Computed values

According to SevenNet-l3i5 (machine-learned potential), IrCoNiSi6 in Imm2 has an arithmetic mean of the Voigt and Reuss shear moduli of 23.14 GPa, a Young's modulus E in the Hill approximation of 66.11 GPa, a Poisson's ratio from the Hill-averaged bulk and shear moduli of 0.428, a longitudinal sound velocity vl (polycrystalline) of 5.385 km/s, an isotropic aggregate VS of 1.906 km/s and a ΘD (elastic) of 268.5 K.